| crystal | system | theory | remark | result |
|---|---|---|---|---|
| OH-terminated amorphous SiO$_{2}$ (4.1 OH nm⁻²) | C atom (in C8H20HfN2; bonded to 2 H, N and C; one of 4 alike) of the adsorbed product of the step O-H* + O-Hf(NEt2)3* → (O)2Hf(NEt2)2* + HNEt2 (earlier: Hf(NEt2)4 binds at O-H and loses NEt2 as HNEt2), adsorbed at an areal density of 0.69/nm² | HSE06 ΔSCF on r2SCAN+rVV10 geometries | its lab check passed, but had no case like this; one small patch, and a learned potential made the glass; the surface is metastable, as it has a lower form; the product may have lower forms | C 1s core-level binding energy (CLBE, from the surface's pre-adsorption vacuum level, aligned to one measured peak) 290.63 eV |
| pristine Mo(110) | C atom (bonded to H, O and 2 C) of intact adsorbed iPrOH, adsorbed at an areal density of 0.89/nm² | PBEsol ΔSCF on r2SCAN+rVV10 geometries | - | Fermi-referenced C 1s XPS binding energy calibrated to a single measured peak 286.70 eV |
| bare Si(100), with buckled dimers (p(2×2)) | C atom (bonded to 3 H and B; one of 3 alike) of intact adsorbed BMe3, coverage 0.85 per nm² | HSE06 ΔSCF on r2SCAN+rVV10 geometries | its lab check passed, but had no case like this; at best metastable, as a reacted form is lower | C 1s core-level binding energy (CLBE, from the surface's pre-adsorption vacuum level, aligned to one measured peak) 287.59 eV |
| bare Ru(0001) | C atom (bonded to 3 H and Si; one of 3 alike) of intact adsorbed SiMe3(OH), coverage 0.99 per nm² | r2SCAN ΔSCF on r2SCAN+rVV10 geometries | its lab check passed, but had no case like this | Fermi-referenced C 1s XPS binding energy calibrated to a single measured peak 284.01 eV |